Computed values

PBEsol predicts that tantalum tin selenide (TaSnSe4) (space group C2/m) has a density of states within about 0.4 eV of the Fermi level of 0.343 states/eV per atom.

r2SCAN gives a Mn-on-Fe substitution (Mn_Fe) in CuAl2-type iron digermanide (1 in 8) a substitution energy of -0.20 eV.

vdW-DF3-opt1 predicts that an As-on-P substitution (As_P) (site 3 of 3) in strontium platinum phosphide (SrPt4P6) (space group C2/c) (1 in 24) (remark: doubtful: it includes the strain energy of another functional's geometry) has a substitution energy of 0.49 eV.

PBEsol+DMFT predicts that a Si-on-C substitution (Si_C) in HfCrCN (space group P4/mmm) (1 in 8) has a largest lasting moment of a d shell in the paramagnet of 2.795 μB and a largest instantaneous moment of a d shell of 3.095 μB.

r2SCAN gives CdPb4SeS2Te2 (space group C2/m) a volume of 28.9 Å³ per atom.

PBEsol predicts that a neutral Ga vacancy (next to 3 P and 1 S) in In2Ga3P3S3 (space group Pm) (33-atom cell, from the pure elements) has a formation energy of 3.76 eV.

r2SCAN predicts that Ti5Mn4Fe (space group P4/mmm) (remark: doubtful) has a net magnetic moment of 0.41 μB per atom.

HSE06 predicts that a Cd-on-Zn substitution (Cd_Zn) (6-fold site) in intermetallic ScZn2 (space group P63/mmc) (1 in 24) has a density of states within about 0.4 eV of the Fermi level of 0.581 states/eV per atom.

r2SCAN+D3(BJ) predicts that a neutral W-site vacancy (V_W) (site 3 of 3) in W3NbS6Se2 (space group P3m1) (48-atom cell) has a mean outward shift of the defect site's first shell of neighbours of -0.001 Å and a largest shift of a host atom of 0.144 Å.

PBEsol gives Cd substituting for Zn in Mg5Zn (space group Pmmm) (1 in 12) a density of states within about 0.4 eV of the Fermi level of 0.392 states/eV per atom.

r2SCAN gives intermetallic Nb4V2Mo3 (space group P-3m1) a volume of 16.1 Å³ per atom.

r2SCAN+rVV10 predicts that PbGeSn2Se3Te (space group Amm2) has a mean distance from Ge to its 5 nearest neighbours of 2.844 Å.

PBEsol+D3(BJ) predicts that a Ga-on-Ge substitution (Ga_Ge) in strontium magnesium germanide (SrMg6Ge2) (space group P4/mmm) (1 in 8) (remark: doubtful: it includes the strain energy of another functional's geometry) has a substitution energy of 0.29 eV.

r2SCAN predicts that a (110)-oriented intermetallic MgYPt2 surface (space group P4/mmm) (9.8 Å film) has a work function of 3.64 eV.

PET-OMat-S (machine-learned potential) gives Zr5RhZn4 (space group P4/mmm) a bulk modulus of 112 GPa.

r2SCAN gives a (110)-oriented MgHN surface (space group Ama2) (8.8 Å film) an electron affinity of 2.15 eV.